Computed values

PBEsol ΔSCF on r2SCAN+rVV10 geometries run on fluorinated monoclinic HfO2(-111) with a surface F density of 18.3 × 10¹⁴ cm⁻², surface Hf atom (bonded to 3 O and 4 F, and to O of the adsorbate; 2.1 Å below the adsorbate-free surface's top heavy atom) beside intact adsorbed CF3COOH, surface coverage 0.76 nm⁻² (remark: its lab check passed, but had no case like this; the surface is metastable, as it has a lower form; a bond of the surface opens; less sure for a transition metal in a compound) finished: hafnium 4f7/2 core-electron binding energy shift (ΔCEBE) from the same level in the substrate = 1.02 eV